Computed values

formula  symmetry  system  functional  result
TiNi4Pt  F-43m  -  PBEsol  formation energy -0.42 eV per atom
GeSiC  P3m1  -1% uniaxial strain along [0001]  HSE06  density of states within about 0.2 eV of the Fermi level 0.140 states/eV per atom; energy relative to the unstrained cell 1.438 meV/atom; uniaxial stress, positive in tension -3.255 GPa